Computed values

r²SCAN gives ScHf4In in Cmmm a Drude plasma energy ħΩ_p of 2.76 eV, a root-mean-square Fermi velocity of 2.84 ×10⁵ m/s, an interconnect figure of merit ρλ of 19.7 ×10⁻¹⁶ Ω m², a plasma frequency along the direction where it is lowest of 2.28 eV, a max. plasma freq. of 3.27 eV and a ρλ product along the best axis of 14.3 ×10⁻¹⁶ Ω m².
r2SCAN+rVV10 gives ordered Sr$_{0.5}$Ca$_{0.5}$Cu in R3m, no. 160 a Drude plasma energy ħΩ_p of 4.26 eV, a root-mean-square Fermi velocity of 6.09 ×10⁵ m/s, an interconnect figure of merit ρλ of 17.6 ×10⁻¹⁶ Ω m², a plasma frequency along the direction where it is lowest of 4.17 eV, a max. plasma freq. of 4.30 eV and a ρλ product along the best axis of 17.0 ×10⁻¹⁶ Ω m².
r²SCAN gives Sc$_{6}$CSe$_{3}$ in P2$_{1}$/c, no. 14 a Drude plasma energy ħΩ_p of 1.55 eV, a root-mean-square Fermi velocity of 1.68 ×10⁵ m/s, an interconnect figure of merit ρλ of 36.6 ×10⁻¹⁶ Ω m², a plasma frequency along the direction where it is lowest of 1.45 eV, a max. plasma freq. of 1.72 eV and a ρλ product along the best axis of 29.5 ×10⁻¹⁶ Ω m².
r²SCAN gives lanthanum gallium aluminum silicide (La$_{2}$GaAl$_{2}$Si) in P$\bar{6}$m2, no. 187 a Drude plasma energy ħΩ_p of 3.69 eV, a root-mean-square Fermi velocity of 5.53 ×10⁵ m/s, an interconnect figure of merit ρλ of 20.8 ×10⁻¹⁶ Ω m², a plasma frequency along the direction where it is lowest of 3.13 eV, a max. plasma freq. of 3.94 eV and a ρλ product along the best axis of 18.6 ×10⁻¹⁶ Ω m².
r²SCAN predicts that titanium vanadium boride (TiV$_{2}$B$_{6}$) in P6/mmm, no. 191 has a Drude plasma energy ħΩ_p of 5.23 eV, a root-mean-square Fermi velocity of 5.11 ×10⁵ m/s, an interconnect figure of merit ρλ of 9.69 ×10⁻¹⁶ Ω m², a plasma frequency along the direction where it is lowest of 5.17 eV, a max. plasma freq. of 5.34 eV and a ρλ product along the best axis of 9.55 ×10⁻¹⁶ Ω m².
r²SCAN gives CaNi2In in Pmma a Drude plasma energy ħΩ_p of 4.18 eV, a root-mean-square Fermi velocity of 4.18 ×10⁵ m/s, an interconnect figure of merit ρλ of 12.8 ×10⁻¹⁶ Ω m², a plasma frequency along the direction where it is lowest of 3.75 eV, a max. plasma freq. of 4.70 eV and a ρλ product along the best axis of 10.4 ×10⁻¹⁶ Ω m².
r²SCAN gives Sr6Au5Sb in Immm a Drude plasma energy ħΩ_p of 3.23 eV, a root-mean-square Fermi velocity of 4.88 ×10⁵ m/s, an interconnect figure of merit ρλ of 25.0 ×10⁻¹⁶ Ω m², a plasma frequency along the direction where it is lowest of 2.64 eV, a max. plasma freq. of 3.68 eV and a ρλ product along the best axis of 20.2 ×10⁻¹⁶ Ω m².
r²SCAN gives TaZn2Ga4 in I4/mmm a Drude plasma energy ħΩ_p of 6.39 eV, a root-mean-square Fermi velocity of 8.84 ×10⁵ m/s, an interconnect figure of merit ρλ of 11.1 ×10⁻¹⁶ Ω m², a plasma frequency along the direction where it is lowest of 6.38 eV, a max. plasma freq. of 6.41 eV and a ρλ product along the best axis of 10.8 ×10⁻¹⁶ Ω m².
r²SCAN gives Y$_{2}$NiAuGa$_{4}$ intermetallic in Amm2, no. 38 a Drude plasma energy ħΩ_p of 3.47 eV, a root-mean-square Fermi velocity of 6.00 ×10⁵ m/s, an interconnect figure of merit ρλ of 26.4 ×10⁻¹⁶ Ω m², a plasma frequency along the direction where it is lowest of 2.75 eV, a max. plasma freq. of 3.95 eV and a ρλ product along the best axis of 19.7 ×10⁻¹⁶ Ω m².
r²SCAN gives Sr$_{5}$PtAg$_{2}$ intermetallic in C2/c, no. 15 a Drude plasma energy ħΩ_p of 2.11 eV, a root-mean-square Fermi velocity of 3.36 ×10⁵ m/s, an interconnect figure of merit ρλ of 39.4 ×10⁻¹⁶ Ω m², a plasma frequency along the direction where it is lowest of 1.95 eV, a max. plasma freq. of 2.20 eV and a ρλ product along the best axis of 37.4 ×10⁻¹⁶ Ω m².
r²SCAN predicts that Zr3Fe2Si4 in C2/m has a Drude plasma energy ħΩ_p of 2.02 eV, a root-mean-square Fermi velocity of 2.37 ×10⁵ m/s, an interconnect figure of merit ρλ of 30.8 ×10⁻¹⁶ Ω m², a plasma frequency along the direction where it is lowest of 1.81 eV, a max. plasma freq. of 2.19 eV and a ρλ product along the best axis of 27.7 ×10⁻¹⁶ Ω m².
r²SCAN predicts that Mg$_{2}$ZrIr$_{3}$ intermetallic in Cmmm, no. 65 has a Drude plasma energy ħΩ_p of 5.47 eV, a root-mean-square Fermi velocity of 8.45 ×10⁵ m/s, an interconnect figure of merit ρλ of 14.4 ×10⁻¹⁶ Ω m², a plasma frequency along the direction where it is lowest of 5.39 eV, a max. plasma freq. of 5.57 eV and a ρλ product along the best axis of 14.1 ×10⁻¹⁶ Ω m².